DFT results

Q: What does DFT (LDA) give for polar orthorhombic (Pca21) ZrO2 with Sc on 12.5% of the cation sites and compensating vacancies on 3.12% of the O sites ((001) film at 0% biaxial strain, one quasi-random Zr28Sc4O62 cell) (remark: not checked against measurements)?
A: The cell parameter a is 5.148 Å, the b is 5.025 Å and the c is 5.050 Å.

Q: What does PBE0-D3(BJ)//ωB97X-D3(BJ) give for the gas-phase ion-pair formation e⁻ + BCl2(NMe2) → BCl2⁻ + NMe2⁺ (rearranged) + e⁻ (remark: not checked against measurements)?
A: The reaction threshold energy from thermochemistry at 0 K is 9.91 eV.